Simulation summary

rVV10 gives 4H(a)-TaSe2 ((0001)-plane biaxial strain: -3%, cell clamped out of plane) (remark: without LO-TO splitting) an ω_max(Γ) of 269 cm-1.

AM05 gives Zr4SnPN2 (P-6m2) a computed band gap of 0.0 eV.